TM gives Pt1 Se6 Ti3 [R-3, no. 148] (remark: doubtful: the average over energy may be far from the value at the Fermi level itself, and can even change the other way) a density of states within about 0.4 eV of the Fermi level of 0.536 states/eV per atom.
PBEsol gives N1 Pt1 V3 (100) [C2/m, no. 12] (4.4 Å film) a work function of 4.82 eV.
PBEsol gives a neutral Mg vacancy defect (site 3 of 3) in Mg5 Ni3 O8 [R-3m, no. 166] (32-atom cell, from the pure elements) (remark: doubtful: two programs disagree under PBEsol) a formation energy of 4.20 eV.
mBEEF gives Cu1 Rh8 (110) [I4/mmm, no. 139] (11.3 Å film) a work function of 5.11 eV.